| Formula | Space group | Functional | Result |
|---|---|---|---|
| bismuth telluride BiTe₂ | P-3m1, No. 164 | r2SCAN | square root of the Fermi-surface average of v_F² 4.84 10⁵ m/s; r2SCAN Drude plasma frequency averaged in the layer plane 3.33 eV |
| La2CBr | R-3m | r2SCAN | square root of the Fermi-surface average of v_F² 4.80 10⁵ m/s; ratio of the second-smallest to the smallest plasma frequency 3.4 |
| ReBe12 | I4/mmm | r2SCAN | square root of the Fermi-surface average of v_F² 6.23 10⁵ m/s; largest plasma frequency divided by the smallest 1.14 |
| Ba₃Ni₄P₄H₂ | I4/mmm, No. 139 | r2SCAN | square root of the Fermi-surface average of v_F² 4.39 10⁵ m/s; ratio of the second-smallest to the smallest plasma frequency 6.6 |
| V-Rh-Al compound V₂RhAl₂ | I4/mmm, No. 139 | r2SCAN | square root of the Fermi-surface average of v_F² 3.99 10⁵ m/s; largest plasma frequency divided by the smallest 1.73 |
| manganese ruthenium nitride Mn₃RuN | Pm-3m, No. 221 | r2SCAN | square root of the Fermi-surface average of v_F² 2.72 10⁵ m/s |
| niobium selenide Nb₃Se₄ | P6₃/m, No. 176 | r2SCAN | square root of the Fermi-surface average of v_F² 2.16 10⁵ m/s; largest plasma frequency divided by the smallest 5.18 |
| Ta₂B₃Se | P-3m1, No. 164 | r2SCAN | square root of the Fermi-surface average of v_F² 4.81 10⁵ m/s; r2SCAN Drude plasma frequency averaged in the layer plane 4.68 eV |
| Nb-Ni-Rh compound NbNi₂Rh | Pmmn, No. 59 | r2SCAN | square root of the Fermi-surface average of v_F² 3.16 10⁵ m/s; largest plasma frequency divided by the smallest 1.15 |
| thallium manganese selenide TlMnSe₂ | I-4m2, No. 119 | r2SCAN | square root of the Fermi-surface average of v_F² 4.08 10⁵ m/s; ω_p²(majority spin) − ω_p²(minority spin) 7.6 eV² |
| titanium manganese nickel carbide Ti₂Mn₃NiC | P4/mmm, No. 123 | r2SCAN | square root of the Fermi-surface average of v_F² 2.78 10⁵ m/s; ω_p²(majority spin) − ω_p²(minority spin) -3.5 eV² |
| Li-Ca-Cu-Zn compound LiCaCuZn₃ | P-6m2, No. 187 | r2SCAN | square root of the Fermi-surface average of v_F² 6.22 10⁵ m/s |
| Y-Cu-Cd compound Y₂Cu₂Cd | P4/mbm, No. 127 | r2SCAN | square root of the Fermi-surface average of v_F² 4.14 10⁵ m/s |